Simulation summary

r2SCAN run on non-crystalline In-Ga oxide of metal composition In:Ga = 1:1, O atom (bonded to 3 Ga; 3.34 Å from the defect) at an O vacancy (charge 0; the missing O was bonded to 1 In and 2 Ga; nearest metals In at 1.3 Å, Ga at 1.6 Å, In at 3.5 Å, Ga at 3.5 Å and Ga at 3.5 Å) (remark: not checked against measurements; a learned potential made the glass; includes a lasting rearrangement of the glass; with the core hole its sign may differ) finished: initial-state chemical shift of the O 1s binding energy from its mean in the defect-free film = 0.42 eV, O 1s BE shift (initial state only, same atom, defective minus pristine) = 0.03 eV
r2SCAN run on non-crystalline Ga-Zn oxide of metal composition Ga:Zn = 1:2, O atom (neighbours Ga at 1.83 Å (which has 4 O), Ga at 1.87 Å (4 O), Zn at 2.03 Å (4 O)), defect-free, melt-quenched sample 6 (remark: not checked against measurements; a learned potential made the glass) finished: initial-state chemical shift of the O 1s binding energy from its mean in the defect-free film = 0.45 eV
r2SCAN run on non-crystalline In-Ga oxide of metal composition In:Ga = 1:2, O atom (bonded to 4 Ga; to 3 Ga without the defect; 3.19 Å from the defect) at an O vacancy (charge 0; the missing O was bonded to 2 Ga; nearest metals Ga at 1.6 Å, Ga at 1.7 Å, Ga at 2.6 Å, In at 3.3 Å and In at 3.5 Å) (remark: not checked against measurements; a learned potential made the glass; with the core hole its sign may differ) finished: initial-state chemical shift of the O 1s binding energy from its mean in the defect-free film = 0.20 eV, O 1s BE shift (initial state only, same atom, defective minus pristine) = 0.05 eV
r2SCAN run on non-crystalline In-Zn oxide of metal composition In:Zn = 1:3, O atom (bonded to 4 Zn; 2.98 Å from the defect) at an O vacancy (charge +2; the missing O was bonded to 1 In and 3 Zn; nearest metals Zn at 2.4 Å, In at 2.4 Å, Zn at 2.5 Å, Zn at 2.7 Å and Zn at 2.9 Å) (remark: not checked against measurements; a learned potential made the glass; without the cell's charged background, about 0.2 eV higher per unit of positive charge; with the core hole its sign may differ) finished: initial-state chemical shift of the O 1s binding energy from its mean in the defect-free film = 0.65 eV, O 1s BE shift (initial state only, same atom, defective minus pristine) = 0.15 eV
r2SCAN run on non-crystalline In-Ga oxide of metal composition In:Ga = 1:5, O atom (bonded to 3 Ga; 3.46 Å from the defect) at an O vacancy (charge +2; the missing O was bonded to 3 Ga; nearest metals Ga at 1.9 Å, Ga at 2.2 Å, Ga at 2.8 Å, Ga at 3.0 Å and Ga at 3.3 Å) (remark: not checked against measurements; a learned potential made the glass; includes a lasting rearrangement of the glass; without the cell's charged background, about 0.2 eV higher per unit of positive charge; with the core hole its sign may differ) finished: initial-state chemical shift of the O 1s binding energy from its mean in the defect-free film = 0.03 eV, O 1s BE shift (initial state only, same atom, defective minus pristine) = 0.18 eV
r2SCAN run on amorphous Ga-Zn oxide (Ga:Zn = 5:1), O atom (bonded to 2 Ga and 1 Zn; 3.14 Å from the defect) at interstitial H (charge -1; as a hydroxyl; nearest metals Ga at 2.4 Å, Ga at 2.5 Å, Zn at 2.8 Å, Ga at 2.9 Å and Ga at 3.0 Å) (remark: not checked against measurements; a learned potential made the glass; metals trap two of the electrons; includes a lasting rearrangement of the glass; without the cell's charged background, about 0.2 eV higher per unit of positive charge; with the core hole its sign may differ) finished: initial-state chemical shift of the O 1s binding energy from its mean in the defect-free film = -0.35 eV, O 1s BE shift (initial state only, same atom, defective minus pristine) = -0.08 eV
r2SCAN run on non-crystalline Ga-Zn oxide of metal composition Ga:Zn = 1:5, O atom (bonded to 1 Ga and 2 Zn; 3.78 Å from the defect) at interstitial H (charge -1; as H on metal; nearest metals Zn at 1.6 Å, Zn at 1.7 Å, Zn at 2.7 Å, Zn at 2.9 Å and Zn at 3.0 Å) (remark: not checked against measurements; a learned potential made the glass; usually not the lowest form at this charge; includes a lasting rearrangement of the glass; without the cell's charged background, about 0.2 eV higher per unit of positive charge; with the core hole its sign may differ) finished: initial-state chemical shift of the O 1s binding energy from its mean in the defect-free film = -0.03 eV, O 1s BE shift (initial state only, same atom, defective minus pristine) = 0.11 eV
r2SCAN run on a-InGaZnO (In:Ga:Zn = 2:3:1), O atom (bonded to 3 Ga; 3.59 Å from the defect) at an O vacancy holding two H (charge 0; as two H on metals; the missing O was bonded to 2 In and 2 Ga; nearest metals Ga at 2.2 Å, In at 2.3 Å, In at 2.4 Å, Ga at 2.5 Å and In at 3.4 Å) (remark: not checked against measurements; a learned potential made the glass; with the core hole its sign may differ) finished: initial-state chemical shift of the O 1s binding energy from its mean in the defect-free film = 0.81 eV, O 1s BE shift (initial state only, same atom, defective minus pristine) = 0.14 eV